{"formula": "non-crystalline InGaZnO₄ formed by cooling at 3 kelvin per picosecond", "case": "O atom (neighbours Ga at 1.82 Å (which has 4 O), Zn at 1.98 Å (5 O), Zn at 2.03 Å (4 O), In at 2.24 Å (6 O); 2.3 Å from the defect) at an O vacancy (charge +2; the missing O was bonded to 2 Ga and 2 Zn; nearest metals Ga at 2.1 Å, Zn at 2.2 Å, Zn at 2.3 Å, Ga at 2.3 Å and In at 3.4 Å)", "xc": "LAK on r2SCAN geometries", "remark": "such values missed their lab check; a learned potential made the glass; the sign means little, as η is near 1", "¹⁷O quadrupolar coupling constant C_Q [MHz]": -2.57, "quadrupolar asymmetry parameter η_Q": 0.92}
{"formula": "amorphous indium gallium zinc oxide with an atomic ratio of In:Ga:Zn = 1:3:2", "case": "O atom (bonded to 3 Ga; 3.78 Å from the defect) at interstitial H (charge +1; as a hydroxyl; nearest metals Zn at 2.5 Å, In at 2.7 Å, Zn at 2.8 Å, Ga at 3.0 Å and Zn at 3.0 Å)", "xc": "HSE06 on r2SCAN geometries", "remark": "such values missed their lab check; a learned potential made the glass", "¹⁷O quadrupolar coupling constant C_Q [MHz]": 5.27}
{"formula": "amorphous Ga-Zn-O with Ga:Zn = 1:1", "case": "O atom (bonded to 1 Ga and 2 Zn; 2.37 Å from the defect) at an O vacancy holding one H (charge +1; as H on metal; the missing O was bonded to 2 Ga and 2 Zn; nearest metals Zn at 1.8 Å, Zn at 2.0 Å, Ga at 2.5 Å, Zn at 3.0 Å and Ga at 3.0 Å)", "xc": "LAK on r2SCAN geometries", "remark": "such values missed their lab check; a learned potential made the glass", "¹⁷O quadrupolar coupling constant C_Q [MHz]": 5.36}
{"formula": "amorphous In-Ga oxide (In:Ga = 1:5)", "case": "O atom (bonded to 3 Ga; 2.43 Å from the defect) at an O vacancy holding one H (charge -1; as H on metal; the missing O was bonded to 3 Ga; nearest metals Ga at 1.6 Å, In at 1.8 Å, Ga at 2.1 Å, Ga at 3.1 Å and Ga at 3.4 Å)", "xc": "HSE06 on r2SCAN geometries", "remark": "such values missed their lab check; a learned potential made the glass; metals trap two of the electrons, and in HSE06 such forms are almost never as stable as charge +1", "¹⁷O quadrupolar coupling constant C_Q [MHz]": 6.66}
{"formula": "amorphous indium gallium zinc oxide with an atomic ratio of In:Ga:Zn = 1:2:1", "case": "O atom (bonded to 1 In and 2 Ga at 1.87 to 2.13 Å), defect-free quenched configuration #1", "xc": "r2SCAN with semicore states", "remark": "such values missed their lab check; a learned potential made the glass", "¹⁷O quadrupolar coupling constant C_Q [MHz]": 6.97}
{"formula": "amorphous In-Ga-O with In:Ga = 3:1", "case": "O atom (bonded to 4 In and 1 Ga at 2.15 to 2.51 Å), defect-free quenched configuration #4", "xc": "r2SCAN with semicore states", "remark": "such values missed their lab check; a learned potential made the glass", "¹⁷O quadrupolar coupling constant C_Q [MHz]": 2.12}
{"formula": "amorphous indium gallium zinc oxide with an atomic ratio of In:Ga:Zn = 5:1:6", "case": "O atom (bonded to 1 In and 3 Zn; 3.38 Å from the defect) at interstitial H (charge +1; as a hydroxyl; nearest metals Zn at 2.5 Å, Zn at 2.6 Å, In at 2.7 Å, In at 3.0 Å and Zn at 3.3 Å)", "xc": "HSE06 on r2SCAN geometries", "remark": "such values missed their lab check; a learned potential made the glass", "¹⁷O quadrupolar coupling constant C_Q [MHz]": 3.07}
{"formula": "In₂O₃ (amorphous)", "case": "O atom (neighbours In at 2.12 Å (which has 4 O), In at 2.16 Å (5 O), In at 2.19 Å (5 O), In at 2.55 Å (5 O); 2.62 Å from the defect) at interstitial H (charge -1; as H on metal; nearest metals In at 1.8 Å, In at 2.0 Å, In at 2.8 Å, In at 3.2 Å and In at 3.3 Å)", "xc": "LAK on r2SCAN geometries", "remark": "such values missed their lab check; a learned potential made the glass; usually not the lowest form at this charge", "¹⁷O quadrupolar coupling constant C_Q [MHz]": 3.42, "quadrupolar asymmetry parameter η_Q": 0.42}
{"formula": "amorphous indium gallium zinc oxide with an atomic ratio of In:Ga:Zn = 4:2:3", "case": "O atom (bonded to 2 In, 1 Ga and 1 Zn; 3.75 Å from the defect) at interstitial H (charge +1; as a hydroxyl; nearest metals Zn at 2.3 Å, Zn at 2.4 Å, Zn at 2.4 Å, In at 2.5 Å and Ga at 3.0 Å)", "xc": "HSE06 on r2SCAN geometries", "remark": "such values missed their lab check; a learned potential made the glass; the sign means little, as η is near 1", "¹⁷O quadrupolar coupling constant C_Q [MHz]": 2.89}
{"formula": "amorphous In-Zn-O with In:Zn = 1:1", "case": "O atom (bonded to 2 In and 1 Zn; 3.34 Å from the defect) at interstitial H (charge +1; as a hydroxyl; nearest metals Zn at 2.5 Å, Zn at 2.5 Å, In at 2.8 Å, In at 2.9 Å and In at 3.1 Å)", "xc": "LAK on r2SCAN geometries", "remark": "such values missed their lab check; a learned potential made the glass", "¹⁷O quadrupolar coupling constant C_Q [MHz]": 4.02}
{"formula": "amorphous Ga-Zn-O with Ga:Zn = 5:1", "case": "O atom (of a hydroxyl; neighbours Ga at 1.90 Å (which has 4 O), Ga at 1.93 Å (5 O); H at 0.996 Å; 1.0 Å from the defect) at an O vacancy holding two H (charge +2; as one H on metal and a hydroxyl; the missing O was bonded to 2 Ga and 2 Zn; nearest metals Ga at 1.8 Å, Zn at 2.2 Å, Ga at 2.3 Å, Zn at 2.5 Å and Ga at 3.2 Å)", "xc": "HSE06 on r2SCAN geometries", "remark": "such values missed their lab check; a learned potential made the glass; the sign means little, as η is near 1", "¹⁷O quadrupolar coupling constant C_Q [MHz]": 6.42, "quadrupolar asymmetry parameter η_Q": 0.83}
{"formula": "amorphous In-Ga-Zn oxide (In:Ga:Zn = 10:1:1)", "case": "O atom (bonded to 4 In; 2.63 Å from the defect) at interstitial H (charge -1; as H on metal; nearest metals In at 1.9 Å, In at 2.2 Å, In at 2.6 Å, In at 3.2 Å and In at 3.3 Å)", "xc": "HSE06 on r2SCAN geometries", "remark": "such values missed their lab check; a learned potential made the glass; usually not the lowest form at this charge", "¹⁷O quadrupolar coupling constant C_Q [MHz]": -3.04}
{"formula": "amorphous In-Ga-Zn oxide (In:Ga:Zn = 3:1:2)", "case": "O atom (bonded to 1 In and 2 Ga; 3.69 Å from the defect) at an O vacancy holding two H (charge +2; as one H on metal and a hydroxyl; the missing O was bonded to 1 In, 1 Ga and 2 Zn; nearest metals Zn at 1.7 Å, Ga at 2.0 Å, Zn at 2.1 Å, In at 3.0 Å and Ga at 3.4 Å)", "xc": "LAK on r2SCAN geometries", "remark": "such values missed their lab check; a learned potential made the glass; includes a lasting rearrangement of the glass", "¹⁷O quadrupolar coupling constant C_Q [MHz]": 4.77}
{"formula": "amorphous indium gallium zinc oxide with an atomic ratio of In:Ga:Zn = 1:1:2", "case": "O atom (bonded to 2 In and 2 Zn at 1.92 to 2.24 Å), defect-free quenched configuration #2", "xc": "LAK on r2SCAN geometries", "remark": "such values missed their lab check; a learned potential made the glass", "¹⁷O quadrupolar coupling constant C_Q [MHz]": -1.49}
{"formula": "amorphous In-Ga-Zn oxide (In:Ga:Zn = 4:1:1)", "case": "O atom (bonded to 3 In and 1 Zn; 3.76 Å from the defect) at interstitial H (charge -1; as H on metal; nearest metals In at 1.9 Å, In at 2.1 Å, In at 2.9 Å, In at 3.0 Å and Zn at 3.4 Å)", "xc": "LAK on r2SCAN geometries", "remark": "such values missed their lab check; a learned potential made the glass; usually not the lowest form at this charge; the sign means little, as η is near 1", "¹⁷O quadrupolar coupling constant C_Q [MHz]": -1.64}
{"formula": "amorphous In-Ga-O with In:Ga = 1:1", "case": "O atom (bonded to 2 In and 2 Ga at 1.88 to 2.27 Å), defect-free quenched configuration #4", "xc": "r2SCAN with semicore states", "remark": "such values missed their lab check; a learned potential made the glass", "¹⁷O quadrupolar coupling constant C_Q [MHz]": -3.34}
{"formula": "amorphous In-Ga-Zn oxide (In:Ga:Zn = 2:1:1)", "case": "O atom (bonded to 1 In, 2 Ga and 1 Zn; 2.79 Å from the defect) at an O vacancy holding one H (charge +1; as H on metal; the missing O was bonded to 2 In and 1 Ga; nearest metals In at 2.1 Å, In at 2.4 Å, Zn at 2.6 Å, Ga at 2.7 Å and Zn at 3.1 Å)", "xc": "r²SCAN", "remark": "such values missed their lab check; a learned potential made the glass", "¹⁷O quadrupolar coupling constant C_Q [MHz]": 3.06, "quadrupolar asymmetry parameter η_Q": 0.65}
{"formula": "amorphous In-Zn oxide (In:Zn = 1:2)", "case": "O atom (bonded to 2 In and 2 Zn; 3.66 Å from the defect) at an O vacancy holding one H (charge +1; as H on metal; the missing O was bonded to 1 In and 3 Zn; nearest metals Zn at 1.6 Å, Zn at 2.3 Å, In at 2.3 Å, Zn at 2.9 Å and Zn at 3.6 Å)", "xc": "HSE06 on r2SCAN geometries", "remark": "such values missed their lab check; a learned potential made the glass; includes a lasting rearrangement of the glass", "¹⁷O quadrupolar coupling constant C_Q [MHz]": -2.85}
{"formula": "Ga₂O₃ (amorphous)", "case": "O atom (bonded to 3 Ga at 1.85 to 1.91 Å) (the higher in coupling of 2 such), defect-free quenched configuration #1", "xc": "HSE06 on r2SCAN geometries", "remark": "such values missed their lab check; a learned potential made the glass", "¹⁷O quadrupolar coupling constant C_Q [MHz]": 6.02}
{"formula": "amorphous indium gallium zinc oxide with an atomic ratio of In:Ga:Zn = 1:1:4", "case": "O atom (bonded to 1 Ga and 3 Zn; 3.99 Å from the defect) at an O vacancy (charge 0; the missing O was bonded to 4 Zn; nearest metals Zn at 1.7 Å, Zn at 1.8 Å, Zn at 2.0 Å, Zn at 2.1 Å and Zn at 2.8 Å)", "xc": "r²SCAN", "remark": "such values missed their lab check; a learned potential made the glass", "¹⁷O quadrupolar coupling constant C_Q [MHz]": -1.31, "quadrupolar asymmetry parameter η_Q": 0.57}
{"formula": "amorphous In-Ga-Zn oxide (In:Ga:Zn = 5:1:3)", "case": "O atom (bonded to 1 Ga and 2 Zn; 3.19 Å from the defect) at interstitial H (charge +1; as a hydroxyl; nearest metals Ga at 2.4 Å, Zn at 2.5 Å, Zn at 2.6 Å, Zn at 3.1 Å and Ga at 3.2 Å)", "xc": "HSE06 on r2SCAN geometries", "remark": "such values missed their lab check; a learned potential made the glass; includes a lasting rearrangement of the glass", "¹⁷O quadrupolar coupling constant C_Q [MHz]": 5.00}
{"formula": "amorphous In-Ga-Zn oxide (In:Ga:Zn = 3:1:1)", "case": "O atom (bonded to 3 In and 1 Zn; 3.09 Å from the defect) at an O vacancy holding two H (charge 0; as two H on metals; the missing O was bonded to 3 In; nearest metals In at 2.0 Å, In at 2.2 Å, In at 2.5 Å, Zn at 2.6 Å and In at 3.6 Å)", "xc": "LAK on r2SCAN geometries", "remark": "such values missed their lab check; a learned potential made the glass; the sign means little, as η is near 1", "¹⁷O quadrupolar coupling constant C_Q [MHz]": 1.82}
{"formula": "amorphous indium gallium zinc oxide with an atomic ratio of In:Ga:Zn = 2:1:3", "case": "O atom (bonded to 2 In and 1 Zn; to 3 In and 1 Zn without the defect; 2.72 Å from the defect) at an O vacancy (charge 0; the missing O was bonded to 1 In and 2 Zn; nearest metals In at 1.2 Å, Zn at 2.3 Å, Zn at 2.4 Å, In at 3.0 Å and Zn at 3.1 Å)", "xc": "r²SCAN", "remark": "such values missed their lab check; a learned potential made the glass; includes a lasting rearrangement of the glass", "¹⁷O quadrupolar coupling constant C_Q [MHz]": 6.10, "quadrupolar asymmetry parameter η_Q": 0.37}